Task: estimate the WC result for Al3BN2P2 (space group P-4m2, tetragonal) (remark: doubtful: the gap is so narrow that the bands may be inverted).
Answer: directionally averaged hole effective mass (harmonic mean) 0.427 m0

Q: What does PBEsol give for GaIn5Sb6 (space group C222, orthorhombic) (remark: without LO-TO splitting)?
A: The maximum zone-center phonon frequency (no LO-TO splitting) is 197 1/cm.

Task: estimate the AM05 result for ordered In0.2Ga0.8As0.2Sb0.8 (space group R3m, rhombohedral).
Answer: density of states N(E) averaged over approximately EF ± 0.2 eV 0.044 states/eV per atom

Q: What does PBEsol give for La3Zn2Ga (space group P4/mmm) (-0.75% biaxial strain in the (100) plane)?
A: The volume is 25 Å³ per atom.